{"compound": "amorphous InGaZnO4 of low density (5.53 g/cm³)", "system": "Ga atom (bonded to 4 O; 2.61 Å from the defect) at an O vacancy (charge +2; the missing O was bonded to 1 In and 2 Ga; nearest metals In at 2.1 Å, Ga at 2.6 Å, Ga at 2.6 Å, In at 3.3 Å and Zn at 3.4 Å)", "method": "r2SCAN", "remark": "not checked against measurements; a learned potential made the glass; without the cell's charged background, about 0.2 eV higher per unit of positive charge; with the core hole its sign may differ", "initial-state ΔBE(Ga 1s) vs. the Ga mean in the defect-free film [eV]": -0.23, "Ga 1s BE shift (initial state only, same atom, defective minus pristine) [eV]": 0.14}